formula; system; theory; average outward movement of the atoms coordinating the defect site [Å]; max. displacement of host atoms [Å]
beta-Ga2O3; neutral Ga monovacancy (VGa) (4-fold site), supercell size: 30 atoms; r²SCAN; 0.058; 0.147